DFT results

rock-salt polymorph of MgO, (111) film at +1% biaxial strain, space group R-3m, pseudocubic axes a ≤ b ≤ c, single domain at 0 K and fixed strain
functional: DFT (PBEsol)
remark: not checked against measurements; r2SCAN+rVV10 misses the rise in permittivity seen in real (Be,Mg)O films
orientationally averaged static dielectric constant: 10.6
static k value in the film thickness direction: 10.6
ε$_{s}$ along a: 10.6
b-axis static k value: 10.6
static k value in the c direction: 10.6